Calculated properties

1. Nb2MnFeIr2Al2 (P-4m2, No. 115), -0.75% biaxial strain in the (001) plane: HISS (remark: doubtful: the cells may be in different spin or electronic states, so their differences needn't come from the stated change) magnetization M 0.1 Bohr magnetons per atom
2. La2Mn2Al2C (C2/m, No. 12), spins ferromagnetic: GGA-PBEsol magnetization M 0.4 Bohr magnetons per atom